First-principles data

With r2SCAN+rVV10, we obtain for wurtzite GaN with Y on 8.33% of the cation sites ((0001) film at +3% biaxial strain, one quasi-random Ga44Y4N48 cell) (remark: not checked against measurements) a c-axis longitudinal speed of sound under open-circuit conditions of 7.34 km/s.
With r2SCAN+rVV10, we obtain for Li and Y co-doped wurtzite ZnO (16.7% and 16.7% of cation sites, respectively) (stress-free, one quasi-random Zn32Li8Y8O48 cell) (remark: not checked against measurements) a c-axis longitudinal speed of sound under open-circuit conditions of 5.89 km/s.
Calculations on wurtzite-type AlN with La substituting 16.7% of the cations in c-axis-oriented columns (stress-free, Al40La8N48 cell) with r²SCAN yield a c-axis longitudinal speed of sound under open-circuit conditions of 9.39 km/s.
With GGA-PBEsol, we obtain for wurtzite-structure GaN with 16.7% of its cation sites occupied by Sc ((0001) film at +2% biaxial strain, one quasi-random Ga40Sc8N48 cell) (remark: not checked against measurements) a c-axis longitudinal speed of sound under open-circuit conditions of 7.11 km/s.
Calculations on Mg and Hf co-doped wurtzite GaN (4.17% and 4.17% of cation sites, respectively) (stress-free, one quasi-random Ga44Mg2Hf2N48 cell) with DFT-LDA (remark: not checked against measurements) yield a c-axis longitudinal speed of sound under open-circuit conditions of 7.70 km/s.
Calculations on Ca and Ge co-doped wurtzite GaN (25% and 25% of cation sites, respectively) (stress-free, one quasi-random Ga24Ca12Ge12N48 cell) with GGA-PBEsol (remark: not checked against measurements) yield a c-axis longitudinal speed of sound under open-circuit conditions of 6.85 km/s.
Calculations on wurtzite-type AlN containing Hf at 6.25% of cation sites and charge-balancing cation vacancies at 2.08% of cation sites (stress-free, one quasi-random Al44Hf3N48 cell) with HSE yield a c-axis longitudinal speed of sound under open-circuit conditions of 9.58 km/s.
With r2SCAN+rVV10, we obtain for wurtzite-structure AlN with 25% of its cation sites occupied by Sc ((0001) film at -1% biaxial strain, one quasi-random Al36Sc12N48 cell) (remark: not checked against measurements) a c-axis longitudinal speed of sound under open-circuit conditions of 9.58 km/s.
With r²SCAN, we obtain for charge-compensated wurtzite Al₀.₈₃Sc₀.₁₇N with 4.17% of the cation sites and 4.17% of the N sites vacant (stress-free, one quasi-random Al38Sc8N46 cell) a c-axis longitudinal speed of sound under open-circuit conditions of 8.94 km/s.
Calculations on Ca and Ta co-doped wurtzite AlN (33.3% and 16.7% of cation sites, respectively) (stress-free, one quasi-random Al24Ca16Ta8N48 cell) with r²SCAN yield a c-axis longitudinal speed of sound under open-circuit conditions of 6.12 km/s.
Calculations on wurtzite GaN with Lu on 8.33% of the cation sites ((0001) film at -3% biaxial strain, one quasi-random Ga44Lu4N48 cell) with GGA-PBEsol (remark: not checked against measurements) yield a c-axis longitudinal speed of sound under open-circuit conditions of 7.56 km/s.
With GGA-PBEsol, we obtain for wz-Al₀.₇₅Sc₀.₂₅N with O impurities on 6.25% of anion lattice sites, compensated by vacancies on 2.08% of cation lattice sites ((0001) film at -3% biaxial strain, one quasi-random Al35Sc12N45O3 cell) (remark: not checked against measurements) a c-axis longitudinal speed of sound under open-circuit conditions of 9.67 km/s.